compound, space group, system, theory, remark, result
ZnSiPAs, I212121, -, PET-OMAD-S+D3(BJ) (machine-learned potential), -, formation enthalpy -0.20 eV per atom
BaCa2P2, P-3m1, "+3% uniaxial strain along [11-20], other dimensions held", r2SCAN, -, "calculated direct gap Eg,dir 1.853 eV"
tetragonal CaSn₂Sb, "P4/mmm, tetragonal", "biaxial ε∥ = -4.5%, (001) plane", r2SCAN, without LO-TO splitting, highest phonon wavenumber at q = 0 (without LO–TO splitting) 206 1/cm
tetragonal BaVNiP₂, "I4̄m2, tetragonal", "biaxial ε∥ = -0.8%, (110) plane", PBEsol, -, cell volume per atom 18.4 Å^3/atom